According to dielectric-dependent r2SCAN hybrid on r2SCAN geometries, interstitial Ag at the perfect 60° dislocation in Si in Fd-3m (Burgers vector 1/2⟨110⟩, line along ⟨110⟩, glide plane (111), core structure: glide set, with a 5/7 ring and its core atoms paired along the line, one defect per 15.4 Å of line) (remark: the same calculation in r2SCAN missed its lab check) has an Eb to the dislocation (q = +1, Eb > 0 attractive) of 1.43 eV. At the HSE06 on r2SCAN geometries level, Na interstitial at the Si-core 30° Shockley partial dislocation in SiC in F-43m, cubic (Burgers vector 1/6⟨112⟩, line along ⟨110⟩, glide plane (111), core structure: glide set, with its core atoms paired along the line, one defect per 12.3 Å of line) (remark: the same calculation in r2SCAN missed its lab check in Si) shows a dislocation binding energy for a Fermi level 0.77 eV above the valence band maximum, positive if attractive of 3.91 eV and a dislocation binding energy for a Fermi level 2.23 eV above the valence band maximum, positive if attractive of 3.91 eV.